First-principles data

an orthorhombic Cu2MnSn(001) slab (Cmcm, #63) (d_slab = 4.3 Å) was studied in WC, where its average DOS within approximately ±0.2 eV of the Fermi level equals 0.532 states/eV per atom and its maximum local spin moment equals 4.030 Bohr magnetons.

A freestanding sheet of TiSnS4 was studied in PET-MAD-S 1.6 (machine-learned potential), where its heat of formation equals -0.98 eV atom⁻¹.

Within rev-vdW-DF2, a sheet of CrPSe4 (C2/m) (2 layers) is found to have a calculated E_g of 0.00 eV.

The C_{i}^{0} defect in hexagonal Sc6CdIn (P-6m2, #187) (vs. pure elements, 24 atoms/cell) was studied in PET-MAD-S 1.6 (machine-learned potential), where its E_form equals -2.31 eV.